crystal; space group; method; result
InNiZrLi; #216; PBEsol+DMFT; "largest screened d-shell local moment in the paramagnetic phase 0.037 Bohr magnetons; largest instantaneous d-shell magnetic moment 1.028 Bohr magnetons"
FeZr2Hf4As2; #38; PBEsol+DMFT; "largest screened d-shell local moment in the paramagnetic phase 0.301 Bohr magnetons; largest instantaneous d-shell magnetic moment 1.766 Bohr magnetons; mass enhancement m*/m 1.093"